Simulation summary

Q: What does r²SCAN give for FePtNi10 (space group C2/m) (-2.4% uniaxial strain along [010])?
A: The maximum distance from Pt to its first-shell neighbors is 2.556 Å and the average transverse strain is 0.950 %.

Q: What does SCAN give for cubic Ni$_4$N (-1.2% biaxial strain parallel to (001)) (remark: doubtful: the cells may be in different spin or electronic states, so their differences needn't come from the stated change)?
A: The net spin moment is 0.35 Bohr magnetons per atom.

Q: What does MACE-MPA-0 (machine-learned potential) give for Y$_2$Hf$_2$RuIr$_3$ (space group I4mm, tetragonal)?
A: The compression modulus is 157 GPa.

Q: What does r²SCAN give for Y$_2$C electride (space group R$\bar{3}$m, rhombohedral)?
A: The compression modulus is 66 GPa.